First-principles data

VFeRuGa [F-43m]
functional: r²SCAN
⟨q<sub>Bader</sub>⟩(V): 1.11 e
⟨q<sub>Bader</sub>⟩(Fe): -0.27 e
⟨q<sub>Bader</sub>⟩(Ru): -1.04 e
⟨q<sub>Bader</sub>⟩(Ga): 0.20 e

C<sub>10</sub>H<sub>10</sub>CaO<sub>8</sub>S<sub>2</sub> [P-1]
functional: r2SCAN+rVV10
stiffness coefficient c<sub>44</sub>: 12.0 GPa
stiffness coefficient c<sub>55</sub>: 2.6 GPa
stiffness coefficient c<sub>66</sub>: 5.4 GPa
stiffness coefficient c<sub>14</sub>: 0.2 GPa
stiffness coefficient c<sub>15</sub>: -0.5 GPa
stiffness coefficient c<sub>16</sub>: -0.4 GPa